Calculated properties

VCrIr6 [P4/mmm] | SevenNet-l3i5 (machine-learned potential) | atomic volume 14.1 Å3/atom
Mg2PbHg9S6Te6 [Cm] | r2SCAN+SOC (remark: doubtful: it includes the strain energy of another functional's geometry) | ΔEf -0.34 eV per atom
MgGeS3 [C2/c] | r²SCAN | atomic volume 20.8 Å3/atom
LaSnO2Br [I4mm] | GGA-PBEsol | atomic volume 19.8 Å3/atom